Computed values

Calculations on HfCuIn in P63mc with r2SCAN meta-GGA yield an unscreened free-electron (Drude) plasma energy of 2.58 eV, a smallest eigenvalue of the unscreened plasma frequency tensor of 2.00 eV, a lowest plasmon frequency of 13.05 eV, a solar absorptivity of the opaque material of 48 %, a daylight transmittance of a 10 nm film of 28 % and a width of the energy range where the principal components of Re ε differ in sign of 0.00 eV.
Calculations on triclinic Ir₃VW in P-1 with r2SCAN meta-GGA yield an unscreened free-electron (Drude) plasma energy of 3.77 eV, a smallest eigenvalue of the unscreened plasma frequency tensor of 3.37 eV, a solar absorptivity of the opaque material of 34 %, a daylight transmittance of a 10 nm film of 11 %, a width of the energy range where the principal components of Re ε differ in sign of 0.00 eV and an average interband contribution to Im(ε) in the 800–2500 nm range of 66.
With r2SCAN meta-GGA, we obtain for monoclinic AsSSb₂Sc₄ in P2/m an unscreened free-electron (Drude) plasma energy of 3.54 eV, a smallest eigenvalue of the unscreened plasma frequency tensor of 3.28 eV, a lowest plasmon frequency of 16.84 eV, a solar absorptivity of the opaque material of 59 %, a daylight transmittance of a 10 nm film of 36 % and a width of the energy range where the principal components of Re ε differ in sign of 0.00 eV.
Calculations on monoclinic AlZn₁₁Zr in C2/m with r2SCAN meta-GGA yield an unscreened free-electron (Drude) plasma energy of 4.90 eV, a smallest eigenvalue of the unscreened plasma frequency tensor of 4.64 eV, a lowest plasmon frequency of 13.44 eV, a solar absorptivity of the opaque material of 37 %, a daylight transmittance of a 10 nm film of 10 % and a width of the energy range where the principal components of Re ε differ in sign of 0.00 eV.
Calculations on ReB2-type tungsten diboride with r2SCAN meta-GGA yield an unscreened free-electron (Drude) plasma energy of 3.49 eV, a smallest eigenvalue of the unscreened plasma frequency tensor of 2.92 eV, a solar absorptivity of the opaque material of 49 %, a daylight transmittance of a 10 nm film of 18 %, a width of the energy range where the principal components of Re ε differ in sign of 0.00 eV and an average interband contribution to Im(ε) in the 800–2500 nm range of 24.
Calculations on hexagonal BiC₂MgZr₄ in P-6m2 with r2SCAN meta-GGA yield an unscreened free-electron (Drude) plasma energy of 4.16 eV, a smallest eigenvalue of the unscreened plasma frequency tensor of 1.69 eV, a lowest plasmon frequency of 15.83 eV, a −ε1/ε2 at 633 nm of 0.15, a solar absorptivity of the opaque material of 44 % and a daylight transmittance of a 10 nm film of 34 %.
With r2SCAN meta-GGA, we obtain for orthorhombic AgPdY in Cmcm an unscreened free-electron (Drude) plasma energy of 4.31 eV, a smallest eigenvalue of the unscreened plasma frequency tensor of 3.60 eV, a lowest plasmon frequency of 10.00 eV, a −ε1/ε2 at 633 nm of 0.66, a solar absorptivity of the opaque material of 38 % and a daylight transmittance of a 10 nm film of 45 %.
Calculations on tetragonal GaTiY in P4/nmm with r2SCAN meta-GGA yield an unscreened free-electron (Drude) plasma energy of 2.87 eV, a smallest eigenvalue of the unscreened plasma frequency tensor of 1.87 eV, a lowest plasmon frequency of 14.15 eV, a −ε1/ε2 at 633 nm of 0.03, a solar absorptivity of the opaque material of 48 % and a daylight transmittance of a 10 nm film of 30 %.
With r2SCAN meta-GGA, we obtain for tetragonal Cu₄GaZn₃ in P4/mmm an unscreened free-electron (Drude) plasma energy of 9.03 eV, a smallest eigenvalue of the unscreened plasma frequency tensor of 8.91 eV, a lowest plasmon frequency of 13.92 eV, a −ε1/ε2 at 633 nm of 0.35, a solar absorptivity of the opaque material of 23 % and a daylight transmittance of a 10 nm film of 31 %.
With r2SCAN meta-GGA, we obtain for tetragonal AlNi₅P in P4/mmm an unscreened free-electron (Drude) plasma energy of 2.98 eV, a smallest eigenvalue of the unscreened plasma frequency tensor of 2.79 eV, a lowest plasmon frequency of 20.26 eV, a −ε1/ε2 at 633 nm of 0.45, a solar absorptivity of the opaque material of 37 % and a daylight transmittance of a 10 nm film of 22 %.
With r2SCAN meta-GGA, we obtain for monoclinic Ca₃Cu₄Zn₂ in C2/m an unscreened free-electron (Drude) plasma energy of 4.76 eV, a smallest eigenvalue of the unscreened plasma frequency tensor of 3.16 eV, a lowest plasmon frequency of 11.18 eV, a −ε1/ε2 at 633 nm of 1.5, a solar absorptivity of the opaque material of 26 % and a daylight transmittance of a 10 nm film of 45 %.
With r2SCAN meta-GGA, we obtain for tetragonal MgPd₆W in P4/mmm an unscreened free-electron (Drude) plasma energy of 2.40 eV, a smallest eigenvalue of the unscreened plasma frequency tensor of 1.73 eV, a solar absorptivity of the opaque material of 37 %, a daylight transmittance of a 10 nm film of 12 % and an average interband contribution to Im(ε) in the 800–2500 nm range of 47.